DFT results

Formula, Symmetry, Theory, Formation enthalpy [eV atom⁻¹]
PtPS, P213, r2SCAN, -0.53